Formula	Case	Method	Remark	Log10 of the permeability in mol/(m s Pa) (that cell's, dilute gas, 25 °C)
densified amorphous SiO2	one NH3 molecule, at one cell's bottleneck, in a ring of 6 Si and 6 O atoms, centred 2.05 Å from the nearest atom of the undisturbed glass, closest contact H to O 1.70 Å	transition-state theory on r2SCAN+rVV10	not checked against measurements; the glass is a bond-switching model; may hold only below about 10^5 Pa; a lower path may be missing; uncertain by an order of magnitude or more; a real film may be far more permeable	-48.3